Computed values

reaction AlH(Me-amd)* → Al(Me-amd)* + H* on Ir(111), Me-amd: N,N'-dimethylacetamidinate
functional: harmonic transition-state theory on RPBE//rev-vdW-DF2
log10 of the reverse rate coefficient in s⁻¹ per surface site at 300 °C, for unit coverages of the reacting species: 12.9

reaction Cu(CH3C(O)CHC(CH2)O)(acac)* → Cu(acac)* + CH3C(O)CHC(CH2)O* on Al-terminated θ-CuAl2(001), acac: acetylacetonate
functional: harmonic transition-state theory on RPBE//rev-vdW-DF2
remark: the surface itself rearranges
log10 of the reverse rate coefficient in s⁻¹ per surface site at 300 °C, for unit coverages of the reacting species: 1.7

Langmuir–Hinshelwood step N2H4* + Cl* → NH2NH* + HCl* on the (110) surface of Mo precovered with 5.3 Cl per nm², 1.12 nm² of surface per periodic cell
functional: harmonic transition-state theory on optB88-vdW//rev-vdW-DF2
remark: the same calculation in rev-vdW-DF2 missed its lab check on clean surfaces' barriers; an adsorbed state may be short-lived; the layer rearranges into a higher form than its reference, and a lower one may exist
log10 of the reverse rate coefficient in s⁻¹ per surface site at 300 °C, for unit coverages of the reacting species: 9.7

B atom transfer from adsorbed BBB to the Si-terminated TaSi2(10-12) surface, leaving B2*
functional: harmonic transition-state theory on r2SCAN+rVV10//rev-vdW-DF2
remark: the same calculation in rev-vdW-DF2 missed its lab check on barriers; the saddle has no imaginary mode on a rigid slab
log10 of the reverse rate coefficient in s⁻¹ per surface site at 300 °C, for unit coverages of the reacting species: 8.4

CCHCHC_ads → CHCHC_ads + C_ads on TiSi2(131) (C54 structure, Si/Ti termination, a < b < c)
functional: harmonic transition-state theory on rev-vdW-DF2
remark: this method missed its lab check on barriers; the surface itself rearranges; the saddle has no imaginary mode on a rigid slab; the barrier may be too low, as DFT didn't follow the whole path
log10 of the reverse rate coefficient in s⁻¹ per surface site at 300 °C, for unit coverages of the reacting species: 3.2

the reaction SiHI3* → SiHI2* + I* on Ni/Si-terminated NiSi(010) (axes b < a < c)
functional: harmonic transition-state theory on rev-vdW-DF2
remark: this method missed its lab check on barriers; a bond is so stretched that an adsorbate may be little more than its pieces; a reactant or product has no intact minimum
log10 of the reverse rate coefficient in s⁻¹ per surface site at 300 °C, for unit coverages of the reacting species: 11.0

reaction RuF* → Ru* + F* on Ru(0001) precovered with 9.8 NH per nm², 1.02 nm² of surface per periodic cell
functional: harmonic transition-state theory on rev-vdW-DF2
remark: this method missed its lab check on clean surfaces' barriers; the layer rearranges into a higher form than its reference, and a lower one may exist; the barrier may be too high, as the path starts above the reactants' lowest state
log10 of the reverse rate coefficient in s⁻¹ per surface site at 300 °C, for unit coverages of the reacting species: 6.8

the reaction Ti(N(CH3)2)2Cl2* + AlI3* → Ti(N(CH3)2)2Cl* + AlClI3* on Al-terminated Al3Ti(110)
functional: harmonic transition-state theory on RPBE//rev-vdW-DF2
remark: a bond is so stretched that an adsorbate may be little more than its pieces; the program warned about an electronic state; only an estimate, as no saddle converged; further bonds break past the saddle
log10 of the reverse rate coefficient in s⁻¹ per surface site at 300 °C, for unit coverages of the reacting species: 4.1

reaction Al(C2H5)2(Cp)* → Al(C2H5)2* + (Cp)* on Al/Ni-terminated NiAl(110)
functional: harmonic transition-state theory on RPBE//rev-vdW-DF2
remark: no saddle was found on the path
log10 of the reverse rate coefficient in s⁻¹ per surface site at 300 °C, for unit coverages of the reacting species: 7.4
base-10 logarithm of the reactive sticking coefficient at 300 °C: -11.4

splitting of surface-bound MoBr3 into surface-bound MoBr2 and one bromine adatom on the (001) face of beta-Mo2N terminated by molybdenum and nitrogen
functional: harmonic transition-state theory on r2SCAN+rVV10//rev-vdW-DF2
remark: the same calculation in rev-vdW-DF2 missed its lab check on barriers; no saddle, as the path falls straight to the products; a reactant or product has no intact minimum
log10 of the reverse rate coefficient in s⁻¹ per surface site at 300 °C, for unit coverages of the reacting species: 6.8

reaction of Co(tmeda)Cl2* with Al(CH3)2Cl* to form Co(tmeda)Cl* and Al(CH3)2Cl2* on Al/Co-terminated CoAl(110), tmeda: tetramethylethylenediamine
functional: harmonic transition-state theory on optB88-vdW//rev-vdW-DF2
remark: the same calculation in rev-vdW-DF2 missed its lab check on barriers; a bond is so stretched that an adsorbate may be little more than its pieces; a pose with a barely broken bond is lower; close to its periodic image, so may depend on the cell's size; only an estimate, as no saddle converged; further bonds break past the saddle
log10 of the reverse rate coefficient in s⁻¹ per surface site at 300 °C, for unit coverages of the reacting species: -1.9

dissociation of adsorbed HF into F* and H* on Rh(111) at a F precoverage of 13.9 nm⁻², 1.01 nm² of surface per periodic cell
functional: harmonic transition-state theory on RPBE//rev-vdW-DF2
remark: an adsorbed atom has sunk below the surface; the products may have a lower form, or attract
log10 of the reverse rate coefficient in s⁻¹ per surface site at 300 °C, for unit coverages of the reacting species: 12.5

dissociation of adsorbed MoO2Br2 into MoO2Br* and Br* on Si-terminated t-MoSi2(112) (tetragonal)
functional: harmonic transition-state theory on optB88-vdW//rev-vdW-DF2
remark: the same calculation in rev-vdW-DF2 missed its lab check on barriers; the surface itself rearranges
log10 of the reverse rate coefficient in s⁻¹ per surface site at 300 °C, for unit coverages of the reacting species: 2.1

the reaction Ti(CH3CH(CH2)CH3)(CH3)Cl2* + H* → Ti(CH3)Cl2* + CH3CH(CH3)CH3* on Al-terminated γ-TiAl(110)
functional: harmonic transition-state theory on r2SCAN+rVV10//rev-vdW-DF2
remark: the same calculation in rev-vdW-DF2 missed its lab check on barriers; the energy of spin polarization is rev-vdW-DF2's; a much lower path may exist; the slab's lower magnetic state isn't used
log10 of the reverse rate coefficient in s⁻¹ per surface site at 300 °C, for unit coverages of the reacting species: 1.1

decomposition of *SiCl2SiCl3 to *SiCl3 and *SiCl2 over ScSi(010) terminated by both Sc and Si (lattice constants c < a < b)
functional: harmonic transition-state theory on rev-vdW-DF2
remark: this method missed its lab check on barriers; the program warned about an electronic state; only an estimate, as no saddle converged; further bonds break past the saddle
log10 of the reverse rate coefficient in s⁻¹ per surface site at 300 °C, for unit coverages of the reacting species: -0.1